Calculated properties

Q: What does MACE-MPA-0 (machine-learned potential) give for ZrHfCrSe (Amm2) (1 + 1 superlattice)?
A: The cell volume per atom is 18.4 Å^3/atom.